## RbTlSnF₆ (rubidium thallium tin fluoride) (#156)
DFT-PBE results
bulk modulus B: 19 GPa

## intermetallic CoPt₂NiAl₄ (#6)
SevenNet-l3i5 (machine-learned potential) results
bulk modulus B: 169 GPa

## HgMg3S3Se (P3m1)
SevenNet-0 (machine-learned potential) results
bulk modulus B: 47 GPa

## Mg3 S2 Se1 (#119)
PET-MAD-S 1.6 (machine-learned potential) results
bulk modulus B: 54 GPa